Computed values

Within r2SCAN, monoclinic Hf5P6 (space group No. 12) is found to have a wavelength of the reflectance dip of 530 nm and a minimum reflectance of the dip of 35 %.

hexagonal Ge3MnSr (space group No. 194) was studied in r2SCAN, where its wavelength of the reflectance dip equals 420 nm and its minimum reflectance of the dip equals 51 %.

Within r2SCAN, hexagonal Al3Ca3CuGe2 (space group No. 189) is found to have a wavelength of the reflectance dip of 750 nm and a minimum reflectance of the dip of 52 %.

FeGaAl (space group Pmmm) was studied in r2SCAN, where its wavelength of the reflectance dip equals 480 nm and its minimum reflectance of the dip equals 36 %.